Computed values

B2AsP [P-4m2, tetragonal], superlattice period 2 + 2 / M06-SX / calculated bandgap: 1.6 eV
Cd3ZnTe4 [P-4m2, tetragonal] / BLYP / volume: 37 Å3/atom
Cs2NaNbSe4 [I-42m, tetragonal] / r2SCAN meta-GGA / softest optical mode frequency at q = 0 (negative if unstable): 32.44 cm-1
Sr2OI2 [Ibam, orthorhombic], (100) in-plane biaxial strain of +2% / PET-OMat-S+D3(BJ) (machine-learned potential) / elastic strain energy: 3.180 meV/atom / average in-plane stress (tensile positive): 0.805 GPa
Sb6O8S [R-3, rhombohedral] / LDA (VWN) / calculated bandgap: 1.8 eV
LaAuZn2Al [Imm2, orthorhombic] / AM05 (remark: doubtful: it includes the strain energy of another functional's geometry) / ΔE_f: -0.5 eV atom⁻¹
CuIrSiS4 [Imma] / DFT (PBEsol) / calculated E_g^dir: 1.195 eV
AlVO4 [F-43m, cubic] / GW (G0W0@HSE06) / calculated E_g^dir: 7.318 eV
Cd2Pb3S3Se2 [Imm2, orthorhombic] / DFT (PBEsol) / volume: 32 Å3/atom
TiS [P-6m2] / r2SCAN meta-GGA (remark: without LO-TO splitting) / maximum zone-center phonon frequency (no LO-TO splitting): 377 cm-1
Ba2NF [R-3m] / r2SCAN meta-GGA (remark: doubtful) / ε_s: 140
Hf2TaVC4 [Cmmm, orthorhombic] / v2-sregTM / mean density of states in a window of roughly ±0.2 eV centred on E_F: 0.408 states/eV per atom
Au4MnCu [P2/m, monoclinic] / DFT (PBEsol) / mean density of states in a window of roughly ±0.4 eV centred on E_F: 0.399 states/eV per atom / spin polarization near E_F: -25.82 % / ω_max(Γ) of the simulation cell: 224.8 cm-1 / largest atomic spin magnetic moment: 3.935 μ_B
KNa3C4N4 [Fmm2, orthorhombic] / DFT-LDA (remark: doubtful: it includes the strain energy of another functional's geometry) / mixing enthalpy with respect to Pmmn NaCN and Pmmn KCN: 7.649 meV/atom
TaNbMo8 [Cmmm, orthorhombic] / PET-OMat-S (machine-learned potential) / shear sound speed (polycrystalline): 3.070 km/s / Debye temperature from elastic constants: 403.9 K
In3P2Sb [P3m1, trigonal] / PET-OMAD-S (machine-learned potential) / Hill shear modulus: 24.25 GPa / Hill-averaged Young's modulus: 63.22 GPa / elastic tensor component C11: 86.93 GPa / elastic tensor component C12: 37.50 GPa / elastic tensor component C13: 32.14 GPa / elastic tensor component C33: 106.1 GPa
NaLaIn2Br6 [R3, rhombohedral] / DFT (PBEsol) / ε_s: 12
YRhPtAu [Pmmm, orthorhombic] / DFT (PBEsol) / compression modulus: 171 GPa
HfV4 [C2/m, monoclinic] / DFT (PBEsol) / compression modulus: 161 GPa
AuPdSb [P213, cubic] / r2SCAN meta-GGA (remark: without LO-TO splitting) / maximum zone-center phonon frequency (no LO-TO splitting): 191 cm-1
BaAgGe [P-6m2, hexagonal] / r2SCAN meta-GGA / electron mean free path at 300 K: 3.647 nm
Pt2Cl5F3 [Cm, monoclinic] / r2SCAN meta-GGA / Debye temperature from elastic constants: 231.9 K
MnCu2Ga [Fm-3m, cubic] / DFT (PBEsol) / elastic tensor component C12: 140.0 GPa / elastic tensor component C44: 103.5 GPa / largest atomic spin magnetic moment: 3.426 μ_B / Poisson's ratio (Voigt–Reuss–Hill average): 0.382
MoCuNi2 [Pmm2, orthorhombic] / DFT (PBEsol) / compression modulus: 229 GPa